With r2SCAN meta-GGA, we obtain for an O vacancy with Mg in place of Hf beside it near the interface of amorphous HfO2 on amorphous SiO2 (1.2 Å into the amorphous HfO2 from interface 1) (remark: one site in one model; the glass itself may hold the carrier; a nearby site is lower; a lower state of another sort isn't counted; the same calculation in HSE06 missed its lab check) a 0/-2 CTL referenced to the VBM of amorphous HfO2 of 4.12 eV.